Within DFT-HSE06, a C vacancy near the interface of SiO2 on 4H-SiC(11-20) (3.8 Å into the 4H-SiC from interface 2, at a site bonded to 4 Si) (remark: one site in one model) is found to have a net spin moment (charge state 0) of 0.00 μB and a shortest distance across the vacancy, Si-Si (charge state 0) of 2.42 Å.
Within DFT-HSE06, oxygen interstitial close to the amorphous HfO$_2$/amorphous In$_3$GaZn$_2$O$_8$ interface (0.9 Å into the amorphous HfO2 from interface 1, bonded to 2 Hf + 1 O at charge +1, bonded to 1 Hf + 1 In + 1 Zn at charge -2) (remark: one site in one model) is found to have a net spin moment (charge state -2) of 0.00 μB, a length of the O atom's shortest bond, to Zn (charge state -2) of 1.955 Å and an intrinsic atomic orbital (IAO) charge of the O atom (charge state -2) of -0.98 e.
an N dangling bond (backed by three Ga) with O in place of the N near the interface of SiO2 on the polar faces of GaN (1.0 Å into the GaN from interface 2, the N face, (000-1), of GaN against SiO2) was studied in DFT-HSE06 (remark: one site in one model), where its net spin moment (charge state 0) equals 0.00 μB, its length of the O atom's shortest bond, to Ga (charge state 0) equals 1.892 Å and its intrinsic atomic orbital (IAO) charge of the O atom (charge state 0) equals -0.74 e.
Within DFT-HSE06, Se on Sn's site in free-standing monolayer SnSe (puckered) (remark: the same atoms are lower as another defect; such sites, shapes and spins missed their lab check) is found to have a net spin moment (charge +2) of 0.0 μB, a net spin moment (charge +1) of 1 μB, a net spin moment (charge 0) of 0.0 μB and a net spin moment (charge -2) of 0.0 μB.
Within DFT-HSE06, a Si dangling bond (backed by three Si, a model of the Pb1 centre) with Sb in place of the Si near the interface of interface between SiO$_2$ and Si(001) (0.7 Å into the Si from interface 2) (remark: one site in one model) is found to have a net spin moment (charge state 0) of 0.00 μB, a length of the Sb atom's shortest bond, to Si (charge state 0) of 2.571 Å and an intrinsic atomic orbital (IAO) charge of the Sb atom (charge state 0) of 0.00 e.
the adsorbed Bi atom on suspended single-layer penta-PdSe$_2$ was studied in DFT-HSE06 (remark: such sites, shapes and spins missed their lab check), where its net spin moment (charge +1) equals 0.0 μB, its distance from the Bi atom to its nearest neighbour, Se (charge +1) equals 2.64 Å, its height of the Bi atom above the sheet's outer atomic plane (charge +1) equals 0.79 Å, its Bader charge of the Bi atom (charge +1) equals 1.04 e, its net spin moment (charge 0) equals 1 μB and its distance from the Bi atom to its nearest neighbour, Se (charge 0) equals 2.64 Å.
Within DFT-HSE06, an adatom of Co on free-standing monolayer 2H-WS2 (remark: such sites, shapes and spins missed their lab check) is found to have a net spin moment (charge +1) of 2 μB, a distance from the Co atom to its nearest neighbour, S (charge +1) of 2.28 Å, a height of the Co atom above the sheet's outer atomic plane (charge +1) of 1.29 Å, a Bader charge of the Co atom (charge +1) of 0.69 e, a distance from the Co atom to its nearest neighbour, S (charge 0) of 2.31 Å and a height of the Co atom above the sheet's outer atomic plane (charge 0) of 1.40 Å.
a near-interface oxygen vacancy at the Al$_2$O$_3$/In$_{0.5}$Ga$_{0.5}$As(001) interface with cation termination (0.8 Å into the amorphous Al2O3 from interface 2, the lower cation-terminated (001) face of In0.5Ga0.5As against Al2O3, at a site bonded to 1 Al + 1 Ga + 1 In) was studied in DFT-HSE06 (remark: one site in one model), where its net spin moment (charge state +1) equals 1 μB, its shortest distance across the vacancy, Al-In (charge state +1) equals 3.29 Å and its largest Hirshfeld spin of one atom, on In (charge state +1) equals 0.35 μB.
Within DFT-HSE06, Se-site Ge in free-standing InSe single layer (remark: such sites, shapes and spins missed their lab check) is found to have a net spin moment (charge 0) of 0.0 μB, a distance from the Ge atom to its nearest neighbour, In (charge 0) of 2.51 Å, a Bader charge of the Ge atom (charge 0) of -0.51 e, a net spin moment (charge -1) of 1 μB, a distance from the Ge atom to its nearest neighbour, In (charge -1) of 2.59 Å and a Bader charge of the Ge atom (charge -1) of -0.36 e.
a neighbouring pair of Se vacancies in one Se sublayer of free-standing monolayer 1T-HfSe$_2$ was studied in DFT-HSE06 (remark: the spin is unsure; a carrier spreads over the cell; such sites, shapes and spins missed their lab check), where its net spin moment (charge +2) equals 2 μB, its net spin moment (charge +1) equals 3 μB and its net spin moment (charge 0) equals 2 μB.
an N vacancy with added O near the interface of pseudomorphic Al0.25Ga0.75N on GaN(0001) (1.6 Å into the GaN from interface 1, the Ga face, (0001), of GaN against Al0.25Ga0.75N) was studied in DFT-HSE06 (remark: one site in one model), where its net spin moment (charge state +1) equals 0.00 μB, its length of the O atom's shortest bond, to Ga (charge state +1) equals 2.027 Å and its intrinsic atomic orbital (IAO) charge of the O atom (charge state +1) equals -0.70 e.
an O vacancy near the interface of amorphous HfO2 on amorphous In2O3 (4.2 Å into the amorphous In2O3 from interface 2, at a site bonded to 4 In) was studied in DFT-HSE06 (remark: one site in one model), where its net spin moment (charge state 0) equals 0.00 μB and its shortest distance across the vacancy, In-In (charge state 0) equals 2.85 Å.
the adsorbed Pd atom on suspended single-layer penta-PdS$_2$ was studied in DFT-HSE06 (remark: such sites, shapes and spins missed their lab check), where its net spin moment (charge +1) equals 1 μB, its net spin moment (charge 0) equals 0.0 μB and its net spin moment (charge -1) equals 1 μB.
near-interface oxygen vacancy in a-Al$_2$O$_3$/a-In$_3$GaZn$_2$O$_8$ (5.4 Å into the amorphous In3GaZn2O8 from interface 1, at a site bonded to 3 In + 1 Zn) was studied in DFT-HSE06 (remark: one site in one model), where its net spin moment (charge state +2) equals 0.00 μB and its shortest distance across the vacancy, In-Zn (charge state +2) equals 3.18 Å.
Bi-site Sn in free-standing BiOCl single layer was studied in DFT-HSE06 (remark: such sites, shapes and spins missed their lab check), where its net spin moment (charge +1) equals 0.0 μB, its distance from the Sn atom to its nearest neighbour, O (charge +1) equals 2.10 Å, its Bader charge of the Sn atom (charge +1) equals 2.42 e, its net spin moment (charge 0) equals 1 μB, its distance from the Sn atom to its nearest neighbour, O (charge 0) equals 2.16 Å and its Bader charge of the Sn atom (charge 0) equals 1.94 e.
Within DFT-HSE06, Se-site Sn in free-standing 1T-SnSe$_2$ single layer (remark: such sites, shapes and spins missed their lab check) is found to have a net spin moment (charge +2) of 0.0 μB, a net spin moment (charge +1) of 1 μB, a net spin moment (charge 0) of 0.0 μB, a net spin moment (charge -1) of 1 μB and a net spin moment (charge -2) of 0.0 μB.
Within DFT-HSE06, an O vacancy with 2 Al in place of 2 Hf beside it near the interface of monoclinic HfO2(001) on amorphous SiO2 (0.7 Å into the monoclinic HfO2 from interface 1) (remark: one site in one model) is found to have a net spin moment (charge state +2) of 0.00 μB.
an O vacancy near the interface of amorphous SiO2 on amorphous InGaZnO4 (4.1 Å into the amorphous SiO2 from interface 1, at a site bonded to 2 Si) was studied in DFT-HSE06 (remark: one site in one model), where its net spin moment (charge state +1) equals 1 μB, its shortest distance across the vacancy, Si-Si (charge state +1) equals 4.46 Å and its largest Hirshfeld spin of one atom, on Si (charge state +1) equals 0.69 μB.
a single Ne atom on freestanding 1L h-BN with one V_B defect (at the transition state for passing through) was studied in HSE06-D3(BJ) on r2SCAN+rVV10 geometries, where its net spin moment equals 1 μB, its size of the largest atomic moment that opposes the main one (in its PAW sphere) equals 0.66 μB, its size of the largest atomic moment (in its PAW sphere) equals 0.66 μB and its theoretical gap between the filled and empty levels at Γ (in a periodic sheet of 71 atoms) equals 3.29 eV.
Within DFT-HSE06, near-interfacial V_O defect containing 2 added H atoms, a-Al$_2$O$_3$ on a-InGa$_3$Zn$_2$O$_8$ (1.2 Å into the amorphous Al2O3 from interface 1) (remark: one site in one model) is found to have a net spin moment (charge state +2) of 0.00 μB.
Within rev-vdW-DF2 on r2SCAN+rVV10 geometries, a single He atom on freestanding 1L h-BN with one V_N defect (the relaxed defect's two sides differ, and one is called the upper, at the transition state for passing through) is found to have a net spin moment of 1 μB.
Within DFT-HSE06, an O vacancy decorated with 2 H atoms close to the a-Al$_2$O$_3$/bixbyite-In$_2$O$_3$(001) interface (0.0 Å into the bixbyite In2O3 from interface 1) (remark: one site in one model) is found to have a net spin moment (charge state +2) of 0.00 μB.
Within DFT-HSE06, a Si3≡Si• dangling bond near the HfSiO$_4$/Si(001) interface (0.6 Å into the Si from interface 2, the lower (001) face of Si against HfSiO4) (remark: one site in one model) is found to have a net spin moment (charge state -1) of 0.00 μB, a length of the Si atom's shortest bond, to Si (charge state -1) of 2.367 Å and an intrinsic atomic orbital (IAO) charge of the Si atom (charge state -1) of -0.30 e.
Within DFT-HSE06, Y on Mo's site in free-standing monolayer 2H-MoS2 (remark: the spin is unsure; such sites, shapes and spins missed their lab check) is found to have a net spin moment (charge +1) of 2 μB.